Calculated properties

Crystal & Symmetry & Case & Method & Result \\
\hline
As$_{32}$BeMg$_{15}$Si$_{16}$ & P-4, No. 81 & (100) facet & r²SCAN & surface energy 0.98 J/m2 \\
HgZn2Si3As6 & I212121 & (012) surface & r²SCAN & surface energy 0.70 J/m2 \\
AsTl & P-3m1, No. 164 & - & r2SCAN+rVV10 & volume 27.0 Å³/atom \\
FeMnO$_4$Y & P4$_1$22, No. 91 & - & r²SCAN & formation energy -2.47 eV/atom \\
BeIn$_2$O$_6$Si & C2, No. 5 & - & r²SCAN & density 5.55 g/cm³; energy above competing phases 71 meV/atom; cohesive energy 5.40 eV/atom \\
YAu2 & I4/mmm & - & r2SCAN+rVV10 & bulk modulus 115 GPa \\
ordered Mg$_{0.5}$Cd$_{0.5}$Te & I-42d, No. 122 & antimony incorporated on the tellurium sublattice (SbTe) & the study of a defect (r2SCAN+rVV10, against HSE06's band edges) & defect's formation energy in mid-gap, under the growth that favours it 0.92 eV \\
B$_{20}$Ni$_{21}$Sn$_2$ & I4/mmm, No. 139 & (001) facet, slab: large & r²SCAN & adsorption energy of H by r2SCAN -0.54 eV; adsorption energy of S by r2SCAN -1.96 eV; adsorption energy of H less that of S by r2SCAN 1.42 eV \\
TbTe$_4$Zr$_2$ & C2/m, No. 12 & - & r²SCAN & shear modulus 29 GPa; Young's modulus 75 GPa \\
Ni$_4$ScSi & Cmmm, No. 65 & (041) facet, ISPIN = 1 & GGA-PBEsol & surface energy 2.22 J/m2 \\
CuAl2PN4 & Pmn21 & - & an optimally tuned hybrid with spin-orbit coupling & calculated band gap 4.54 eV \\
In$_3$IrNi & P2$_1$/m, No. 11 & - & GGA-PBEsol & formation energy -0.16 eV/atom \\